Relaxed structures from a DFT study of a Si dangling bond (backed by three Si, a centre of the Pb family) near the interface of SiO2 on Si0.75Ge0.25(110) strained to Si

They can include metastable forms and reference structures, such as a clean host or a free molecule. Learned potentials proposed many of the starting structures, and made any amorphous part.

A reaction's end (Ge24H8O74Si128), relaxed in r2SCAN:
234
Lattice="10.8886 0 0 0 11.5491 0 -0.1192 0.8476 31.2664" pbc="T T T"
Si 1.482 4.157 0.581
Si 1.476 0.399 0.676
Si 7.974 2.203 0.686
Si 2.86 6.085 0.692
Si 8.007 6.146 0.66
Si 1.435 7.936 0.654
Si 2.884 2.286 0.833
Si 6.733 4.191 0.847
Si 6.713 8.071 0.825
Si 2.672 9.934 0.755
Si 8.043 9.997 0.81
Si 6.627 0.298 0.906
Si 9.503 2.253 2.516
Si 0.018 4.173 2.499
Si 9.501 6.074 2.505
Si 0 0.353 2.558
Ge 0.011 8.001 2.592
Si 9.527 9.975 2.623
Si 4.014 6.09 2.729
Si 3.944 9.951 2.744
Si 5.315 0.292 2.813
Si 4.041 2.243 2.832
Ge 5.415 4.177 2.809
Ge 5.366 8.048 2.766
Si 8.144 2.238 4.499
Si 1.282 4.204 4.525
Si 8.185 6.091 4.515
Si 1.233 0.316 4.585
Si 6.771 0.329 4.635
Si 2.663 6.09 4.626
Si 1.29 7.986 4.634
Ge 8.172 9.943 4.607
Ge 2.608 2.246 4.686
Si 6.844 4.177 4.677
Si 6.801 7.991 4.654
Ge 2.628 9.944 4.694
Si 10.836 0.284 6.538
Ge 9.453 2.208 6.508
Ge 10.853 4.19 6.517
Si 4.072 6.082 6.525
Si 9.481 6.128 6.486
Si 5.45 0.293 6.583
Ge 4.071 2.244 6.623
Si 5.459 4.183 6.574
Si 5.427 8.008 6.572
Si 10.85 8.015 6.569
Si 4.076 9.934 6.6
Si 9.499 9.925 6.589
Ge 8.113 6.093 8.444
Ge 1.334 0.298 8.494
Si 6.783 0.296 8.51
Si 8.114 2.222 8.492
Si 1.324 4.139 8.498
Si 6.764 4.135 8.51
Ge 2.706 6.082 8.49
Si 1.327 8.027 8.495
Si 6.74 8.037 8.529
Si 2.727 9.905 8.53
Si 8.137 9.928 8.509
Si 2.69 2.252 8.556
Si 9.48 2.213 10.413
Si -0.021 4.111 10.426
Si 4.067 6.11 10.444
Ge 9.535 6.087 10.417
Si 0.008 8.044 10.449
Si 9.505 9.924 10.425
Ge 5.396 0.291 10.463
Si 10.844 0.296 10.456
Si 4.003 2.227 10.486
Ge 5.407 4.15 10.475
Si 5.42 8.012 10.484
Si 4.027 9.888 10.492
Si 8.126 2.211 12.34
Si 2.671 2.206 12.414
Si 1.311 4.12 12.365
Si 6.775 4.113 12.427
Ge 2.667 6.084 12.365
Ge 8.128 6.072 12.402
Si 1.3 8.039 12.423
Si 6.738 8.011 12.438
Si 2.698 9.92 12.438
Ge 8.155 9.918 12.397
Si 1.336 11.825 12.374
Si 6.769 11.853 12.418
Si 4.051 2.184 14.321
Ge 9.513 2.23 14.271
Si 5.418 4.086 14.343
Si 0.002 4.165 14.31
Ge 4.093 6.079 14.339
Si 9.524 6.076 14.326
Si 5.413 11.838 14.339
Si -0.034 7.994 14.37
Si 5.417 8.047 14.393
Si 4.025 9.934 14.405
Si 9.481 9.88 14.383
Ge 0.01 11.795 14.362
Si 1.454 4.106 16.163
Ge 8.069 6.061 16.214
Si 2.775 2.175 16.28
Ge 8.192 2.202 16.288
Si 6.73 4.099 16.279
Si 2.724 6.043 16.272
Si 8.073 9.917 16.266
Si 6.748 11.835 16.272
Si 1.351 11.855 16.347
Ge 1.305 7.979 16.376
Si 6.687 8.028 16.379
Si 2.711 9.929 16.397
Si 0.179 4.196 18.073
Si 9.509 5.941 18.068
Si 4.109 2.182 18.235
Si 9.659 2.326 18.195
Si 5.434 4.113 18.25
Si 4.03 5.998 18.21
Si 9.412 9.965 18.17
Si 5.452 11.799 18.236
Si 10.663 7.97 18.262
Si -0.04 11.81 18.265
Si 5.303 7.944 18.357
Si 4.007 9.97 18.402
H 3.183 2.172 19.408
O 8.627 2.753 19.412
O 8.607 5.504 19.385
O 1.039 4.341 19.488
O 6.383 4.114 19.606
O 3.085 6.012 19.558
O 8.531 10.095 19.562
O 0.854 11.571 19.627
O 6.444 11.735 19.553
O 6.174 7.659 19.751
O 3.126 10.26 19.779
Si 7.959 4.13 19.958
Si 1.908 5.34 20.428
Si 0.271 7.913 20.545
Si 7.435 10.85 20.472
Si 1.765 10.638 20.591
O 1.005 6.538 21.029
O 1.067 9.245 21.015
H 9.835 7.944 21.195
Si 6.161 8.152 21.288
O 6.655 9.695 21.296
O 8.245 4.129 21.521
O 8.114 11.873 21.523
O 2.523 4.494 21.645
O 4.67 8.121 21.93
O 1.946 11.465 21.954
O 7.046 7.183 22.259
O 3.106 2.086 22.597
O 4.969 3.962 22.569
Si 3.37 3.677 22.721
Si 7.718 0.811 23.015
O 6.642 2.006 23.002
Si 8.725 4.579 22.975
O 9.215 6.13 23.048
Si 2.094 0.963 23.172
O 9.96 3.675 23.455
Si 8.132 7.264 23.479
Si 4.453 8.283 23.528
Si 6.091 3.393 23.606
O 8.432 8.863 23.629
O 0.726 1.671 23.679
O 9.045 1.227 23.816
O 3.213 9.26 23.802
O 6.994 11.142 23.758
O 7.368 4.362 23.862
Si 10.217 2.261 24.205
O 2.931 4.062 24.24
O 4.072 6.831 24.162
O 5.824 8.878 24.186
Si 7.223 9.687 24.376
O 2.704 11.725 24.454
H 0.372 9.153 24.747
O 0.807 10.008 24.741
Si 2.41 10.181 24.866
O 5.316 3.213 25.029
O 7.842 6.871 25.048
Si 3.879 3.779 25.531
Si 3.642 6.67 25.723
O 10.127 2.54 25.808
O 2.051 6.972 25.929
O 7.605 9.916 25.933
O 10.319 7.196 26.089
O 9.093 4.911 26.328
O 4.026 5.205 26.283
Si 8.841 6.512 26.278
O 2.92 9.828 26.359
H 6.607 12.237 26.385
O 3.183 2.706 26.498
O 4.514 7.773 26.496
Si 6.767 10.892 26.939
Si 9.476 3.471 26.962
Si 0.809 7.121 26.953
Si 4.13 9.173 27.216
O 5.347 10.2 27.165
O 8.189 7.085 27.64
O 8.152 2.828 27.66
O 1.4 1.391 27.906
O 0.968 8.433 27.871
Si 2.641 2.416 27.979
O 0.79 5.899 27.986
H 3.321 11.231 28.03
O 10.492 3.64 28.215
O 7.473 10.988 28.389
O 9.853 12.128 28.573
O 2.172 3.788 28.702
O 3.888 8.692 28.749
O 9.635 9.508 28.728
H 3.306 10.945 28.707
O 3.813 1.76 28.867
Si 0.76 4.56 28.858
O 7.678 4.999 29.026
Si 7.526 6.591 29.023
Si 0.513 12.216 29.039
Si 7.572 3.406 29.06
O 5.961 7.013 29.089
Si 0.307 9.252 29.083
Si 8.904 10.91 29.086
O 6.006 3.058 29.189
O 1.028 10.693 29.232
Si 4.821 7.917 29.819
Si 4.84 2.29 29.973
O 8.359 7.124 30.323
O 8.383 2.876 30.374
O 0.509 4.896 30.421
O 0.62 1.432 30.463
O 0.449 8.535 30.527
O 3.837 6.989 30.716
O 5.644 8.963 30.744
O 8.797 11.004 30.691
O 5.517 1.058 30.805
O 3.582 10.705 30.752
H 4.39 11.242 30.753
O 4.013 3.214 31.003
H 5.659 5.085 30.985

A reaction's end (Ge24H8O74Si128), relaxed in HSE06:
234
Lattice="10.8886 0 0 0 11.5491 0 -0.1192 0.8476 31.2664" pbc="T T T"
Si 1.436 4.091 0.61
Si 1.478 7.9 0.628
Si 1.521 0.355 0.716
Si 7.958 2.139 0.711
Si 7.977 6.116 0.661
Si 2.828 5.991 0.752
Si 6.643 8.023 0.809
Si 2.708 9.891 0.831
Si 7.992 9.95 0.785
Si 6.577 0.251 0.89
Si 2.891 2.261 0.873
Si 6.739 4.139 0.867
Si 9.485 2.193 2.533
Si 10.861 4.126 2.511
Si 9.477 6.044 2.504
Si 10.875 0.297 2.556
Ge 0.01 7.959 2.557
Si 9.5 9.923 2.596
Si 5.313 0.264 2.827
Ge 5.415 4.148 2.827
Si 3.992 6.049 2.776
Ge 5.363 7.997 2.796
Si 3.972 9.913 2.793
Si 4.044 2.214 2.864
Si 8.135 2.197 4.512
Si 1.258 4.17 4.527
Si 8.185 6.059 4.525
Si 1.217 0.271 4.586
Si 6.767 0.292 4.644
Si 1.273 7.95 4.624
Ge 8.17 9.905 4.603
Ge 2.585 2.21 4.696
Si 6.846 4.144 4.691
Si 2.641 6.052 4.657
Si 6.801 7.951 4.676
Ge 2.617 9.905 4.711
Si 10.826 0.249 6.541
Ge 9.444 2.174 6.516
Ge 10.842 4.158 6.526
Si 4.063 6.05 6.539
Si 9.477 6.1 6.491
Si 5.441 0.259 6.585
Ge 4.061 2.213 6.626
Si 5.452 4.153 6.578
Si 5.417 7.976 6.583
Si 10.842 7.987 6.565
Si 4.069 9.901 6.612
Si 9.49 9.893 6.589
Ge 8.103 6.069 8.443
Ge 1.329 0.271 8.494
Si 6.774 0.269 8.51
Si 8.102 2.194 8.496
Si 1.318 4.112 8.502
Si 6.755 4.107 8.512
Ge 2.698 6.057 8.499
Si 1.32 8.004 8.489
Si 6.73 8.013 8.536
Si 2.721 9.877 8.536
Si 8.127 9.902 8.506
Si 2.684 2.226 8.56
Si 9.472 2.191 10.411
Si -0.029 4.088 10.425
Si 4.061 6.093 10.448
Ge 9.53 6.067 10.411
Si 0.001 8.027 10.44
Si 9.497 9.905 10.418
Si 3.994 2.206 10.487
Ge 5.398 4.129 10.475
Si 5.414 7.993 10.489
Si 4.019 9.864 10.495
Ge 5.387 11.818 10.462
Si 10.835 11.824 10.453
Si 8.119 2.196 12.333
Si 2.661 2.19 12.409
Si 1.304 4.104 12.36
Si 6.77 4.097 12.423
Ge 2.658 6.071 12.363
Ge 8.122 6.058 12.394
Si 1.291 8.028 12.413
Si 6.731 7.997 12.44
Si 2.691 9.905 12.435
Ge 8.149 9.903 12.39
Si 1.33 11.808 12.367
Si 6.763 11.839 12.413
Si 4.045 2.173 14.308
Ge 9.509 2.22 14.261
Si 5.41 4.074 14.332
Si -0.003 4.156 14.302
Ge 4.091 6.071 14.331
Si 9.522 6.068 14.312
Si 5.405 11.829 14.329
Si -0.039 7.985 14.358
Si 5.413 8.041 14.393
Si 4.019 9.925 14.398
Si 9.475 9.868 14.375
Ge 0.006 11.783 14.354
Si 1.455 4.101 16.148
Ge 8.059 6.061 16.191
Si 2.774 2.17 16.265
Ge 8.184 2.195 16.275
Si 6.726 4.094 16.262
Si 2.722 6.037 16.262
Si 8.064 9.914 16.253
Si 6.738 11.828 16.259
Si 1.352 11.852 16.335
Ge 1.301 7.975 16.362
Si 6.678 8.028 16.382
Si 2.705 9.926 16.386
Si 9.507 5.942 18.039
Si 0.18 4.201 18.056
Si 4.11 2.183 18.214
Si 9.661 2.332 18.174
Si 5.437 4.111 18.232
Si 4.032 5.994 18.195
Si 10.65 7.977 18.237
Si 9.407 9.976 18.15
Si -0.041 11.818 18.249
Si 5.441 11.794 18.222
Si 5.286 7.948 18.362
Si 3.988 9.973 18.395
O 8.598 5.505 19.344
H 3.184 2.177 19.384
O 8.636 2.759 19.391
O 1.034 4.35 19.47
O 3.084 6.003 19.535
O 8.531 10.115 19.54
O 6.433 11.729 19.533
O 6.39 4.106 19.58
O 0.843 11.585 19.616
O 6.127 7.672 19.768
O 3.101 10.266 19.766
Si 7.966 4.134 19.93
Si 1.903 5.349 20.407
Si 0.257 7.921 20.518
Si 7.433 10.859 20.452
Si 1.744 10.649 20.581
O 1.004 6.555 20.99
O 1.035 9.26 20.999
H 9.825 7.939 21.17
Si 6.151 8.172 21.302
O 6.667 9.704 21.279
O 8.272 4.149 21.487
O 8.108 11.889 21.497
O 2.512 4.522 21.634
O 4.681 8.164 21.978
O 1.899 11.456 21.961
O 7.048 7.206 22.258
O 3.052 2.105 22.526
O 4.953 3.944 22.533
Si 3.354 3.682 22.693
Si 7.711 0.816 22.991
O 6.637 2.009 22.982
Si 8.719 4.594 22.95
O 9.204 6.142 23.047
Si 2.075 0.984 23.152
O 9.942 3.681 23.445
Si 8.122 7.272 23.487
Si 6.082 3.398 23.572
Si 4.475 8.319 23.58
O 8.451 8.865 23.634
O 0.701 1.669 23.674
O 6.998 11.14 23.723
O 9.037 1.229 23.793
O 7.35 4.375 23.807
O 3.283 9.351 23.844
Si 10.196 2.271 24.195
O 2.935 4.049 24.217
O 4.038 6.88 24.186
O 5.864 8.876 24.231
H 0.486 9.618 24.227
Si 7.252 9.705 24.377
O 2.722 11.791 24.432
Si 2.526 10.259 24.946
O 5.326 3.235 25.001
O 7.807 6.867 25.043
O 0.952 9.877 25.022
Si 3.894 3.809 25.505
Si 3.559 6.693 25.734
O 10.093 2.546 25.796
O 1.944 6.846 25.883
O 7.67 9.983 25.909
O 10.237 7.172 26.131
O 4.027 5.23 26.25
O 9.005 4.888 26.328
Si 8.773 6.491 26.291
O 3.135 10.045 26.412
O 3.223 2.734 26.487
O 4.29 7.828 26.548
H 6.104 11.927 26.453
Si 0.754 7.13 26.926
Si 9.449 3.47 26.96
Si 6.726 10.721 27.011
Si 4.114 9.208 27.443
O 5.672 9.634 27.498
O 8.161 2.792 27.692
O 8.102 7.046 27.653
O 0.995 8.483 27.777
O 1.425 1.454 27.9
Si 2.658 2.49 27.959
O 0.718 5.998 28.072
O 10.498 3.679 28.177
O 7.564 11.128 28.328
O 3.807 10.798 28.535
O 2.169 3.874 28.638
O 9.917 12.166 28.634
O 9.708 9.575 28.719
Si 0.743 4.607 28.847
H 2.862 10.853 28.773
O 3.779 1.818 28.891
O 3.745 8.396 28.854
Si 0.38 9.287 29.011
Si 0.576 12.253 29.032
Si 7.582 3.361 29.094
O 7.739 4.948 29.08
Si 7.52 6.529 29.059
O 1.167 10.726 29.109
Si 8.943 10.954 29.087
O 6.009 3.05 29.224
O 5.949 6.878 29.196
H 4.3 10.773 29.363
Si 4.76 7.723 29.892
Si 4.828 2.293 29.999
O 8.358 7.102 30.338
O 8.377 2.812 30.407
O 0.506 4.842 30.432
O 0.71 1.376 30.489
O 0.548 8.602 30.462
O 8.763 10.976 30.684
O 5.467 1.039 30.807
O 3.861 6.767 30.84
O 5.473 8.886 30.793
O 4.003 3.214 31.036
H 5.668 5.002 31.01
H 3.623 10.777 31.042

A reaction's end (Ge24H8O74Si128), relaxed in HSE06:
234
Lattice="10.8886 0 0 0 11.5491 0 -0.1192 0.8476 31.2664" pbc="T T T"
H 5.116 9.965 0.298
Si 1.496 4.085 0.554
Si 1.429 0.346 0.691
Si 7.972 2.193 0.69
Si 2.844 6.024 0.676
Si 7.993 6.095 0.662
Si 1.422 7.875 0.654
Si 2.612 9.896 0.733
Si 2.882 2.197 0.8
Si 8.078 9.954 0.821
Si 6.673 0.275 0.882
Si 6.713 4.155 0.858
Si 6.733 8.02 0.875
H 5.438 9.906 0.977
Si 9.498 2.238 2.514
Si 0.034 4.131 2.485
Si 9.506 6.021 2.493
Si 10.857 0.327 2.568
Ge 0.012 7.953 2.603
Si 9.539 9.929 2.635
Si 4.015 6.052 2.712
Si 3.947 9.91 2.711
Si 5.327 0.257 2.787
Si 4.042 2.195 2.803
Ge 5.404 4.136 2.818
Ge 5.372 8.002 2.813
Si 8.138 2.208 4.49
Si 1.29 4.172 4.511
Si 8.193 6.049 4.507
Si 1.228 0.284 4.575
Si 6.766 0.3 4.62
Si 2.67 6.055 4.615
Si 1.297 7.946 4.636
Ge 8.168 9.91 4.606
Ge 2.611 2.209 4.664
Si 6.842 4.144 4.679
Si 6.812 7.946 4.684
Ge 2.627 9.912 4.665
Si 10.835 0.252 6.529
Ge 9.452 2.178 6.495
Ge 10.858 4.158 6.505
Si 4.077 6.052 6.515
Si 9.486 6.095 6.475
Si 5.453 0.262 6.569
Ge 4.073 2.213 6.606
Si 5.46 4.154 6.572
Si 5.427 7.979 6.583
Si 10.849 7.986 6.562
Si 4.076 9.905 6.579
Si 9.499 9.895 6.583
Ge 8.113 6.069 8.43
Ge 1.336 0.271 8.483
Si 6.785 0.269 8.496
Si 2.692 2.226 8.541
Si 8.114 2.195 8.48
Si 1.326 4.111 8.488
Si 6.765 4.107 8.503
Ge 2.705 6.058 8.477
Si 1.327 8.005 8.483
Si 6.74 8.014 8.534
Si 2.73 9.878 8.511
Si 8.138 9.903 8.502
Si 9.48 2.191 10.399
Si -0.021 4.087 10.413
Si 4.067 6.093 10.432
Ge 9.538 6.067 10.402
Si 0.01 8.027 10.436
Si 9.505 9.905 10.416
Ge 5.395 11.818 10.448
Si 10.844 11.824 10.446
Si 4 2.205 10.472
Ge 5.405 4.129 10.464
Si 5.42 7.992 10.485
Si 4.026 9.865 10.477
Si 8.124 2.195 12.322
Si 2.668 2.189 12.397
Si 1.31 4.103 12.351
Si 6.775 4.096 12.414
Ge 2.666 6.07 12.352
Ge 8.127 6.057 12.386
Si 1.299 8.027 12.409
Si 6.735 7.996 12.438
Si 2.699 9.903 12.422
Ge 8.154 9.902 12.387
Si 1.337 11.807 12.361
Si 6.768 11.838 12.403
Si 4.049 2.172 14.3
Ge 9.514 2.218 14.251
Si 5.415 4.072 14.325
Si 0.002 4.155 14.294
Ge 4.094 6.069 14.328
Si 9.525 6.067 14.307
Ge 0.01 11.781 14.35
Si 5.41 11.827 14.321
Si -0.035 7.983 14.353
Si 5.418 8.039 14.395
Si 4.024 9.923 14.389
Si 9.477 9.865 14.375
Si 1.455 4.099 16.143
Ge 8.066 6.059 16.191
Si 2.774 2.168 16.256
Ge 8.191 2.191 16.267
Si 6.734 4.09 16.253
Si 2.723 6.035 16.261
Si 8.069 9.91 16.257
Si 1.352 11.85 16.334
Si 6.743 11.825 16.252
Ge 1.301 7.973 16.36
Si 6.68 8.024 16.389
Si 2.705 9.925 16.376
Si 9.509 5.938 18.043
Si 0.182 4.197 18.053
Si 4.112 2.181 18.202
Si 9.664 2.327 18.17
Si 5.443 4.105 18.219
Si 4.034 5.984 18.194
Si 10.653 7.975 18.242
Si 9.406 9.975 18.161
Si 5.441 11.794 18.21
Si -0.036 11.815 18.255
Si 5.276 7.946 18.367
Si 3.987 9.974 18.385
H 3.189 2.177 19.375
O 8.639 2.752 19.388
O 8.602 5.498 19.351
O 1.033 4.343 19.47
O 3.105 5.969 19.549
O 6.428 11.73 19.527
O 6.391 4.098 19.572
O 8.527 10.117 19.551
O 0.842 11.587 19.63
O 6.087 7.677 19.796
O 3.105 10.272 19.76
Si 7.965 4.124 19.927
Si 1.908 5.331 20.412
Si 0.274 7.916 20.519
Si 7.423 10.865 20.453
Si 1.753 10.648 20.583
O 1.024 6.551 20.992
O 1.052 9.256 21.006
H 9.846 7.934 21.181
Si 6.117 8.194 21.322
O 6.653 9.717 21.289
O 8.255 4.13 21.488
O 8.084 11.894 21.506
O 2.494 4.49 21.645
O 4.645 8.223 22.007
O 1.925 11.448 21.97
O 7.002 7.226 22.29
O 3.072 2.09 22.592
O 4.942 3.949 22.551
Si 3.346 3.678 22.718
Si 8.705 4.592 22.945
Si 7.697 0.82 23.001
O 6.611 2.002 23.007
O 9.177 6.146 23.018
Si 2.065 0.971 23.171
O 9.936 3.695 23.451
Si 8.106 7.271 23.493
Si 6.068 3.4 23.589
Si 4.468 8.339 23.611
O 0.688 1.672 23.651
O 8.436 8.863 23.666
O 9.029 1.242 23.783
O 7.342 4.372 23.812
O 7.01 11.144 23.761
O 3.249 9.31 23.978
Si 10.19 2.278 24.188
O 2.928 4.075 24.237
O 4.11 6.875 24.216
H 0.404 9.586 24.2
O 5.848 8.9 24.26
Si 7.245 9.708 24.413
O 2.656 11.76 24.475
O 5.313 3.247 25.022
O 7.824 6.845 25.048
O 0.84 9.867 25.003
Si 2.412 10.243 24.999
Si 3.873 3.797 25.531
Si 3.606 6.686 25.746
O 10.098 2.529 25.79
O 2.013 6.948 25.868
O 7.614 9.957 25.963
O 10.286 7.105 26.119
O 9.023 4.865 26.343
O 4.012 5.222 26.289
Si 8.803 6.465 26.287
H 6.612 12.263 26.45
O 3.188 2.7 26.473
O 2.916 10.026 26.526
O 4.38 7.817 26.591
Si 0.797 7.049 26.923
Si 9.455 3.438 26.967
Si 6.778 10.913 26.986
O 5.353 10.227 27.22
Si 4.11 9.243 27.286
O 8.138 7.064 27.63
O 8.146 2.787 27.675
O 1.435 1.295 27.869
Si 2.679 2.314 27.945
O 0.887 5.794 27.917
O 0.972 8.321 27.889
O 10.503 3.601 28.189
O 7.496 10.963 28.426
O 9.892 12.054 28.573
O 2.191 3.658 28.709
O 9.643 9.451 28.725
O 3.868 1.601 28.769
Si 0.805 4.481 28.822
O 3.904 8.849 28.861
Si 7.513 3.388 29.043
O 7.623 4.979 28.998
Si 7.474 6.565 29.007
O 5.906 7.002 29.037
Si 0.558 12.126 29.011
O 5.937 3.076 29.104
Si 0.309 9.178 29.065
O 1.078 10.598 29.15
Si 8.933 10.857 29.102
Si 4.8 7.871 29.834
Si 4.856 2.186 29.9
H 3.422 10.284 29.952
O 8.292 7.089 30.314
O 0.649 1.326 30.442
O 8.322 2.882 30.362
O 0.553 4.852 30.378
O 0.441 8.497 30.525
O 3.758 6.936 30.641
O 3.395 10.964 30.636
O 5.706 1.097 30.721
O 8.841 10.932 30.706
O 5.61 8.831 30.829
O 3.965 3.048 30.935
H 5.624 5.033 31.003
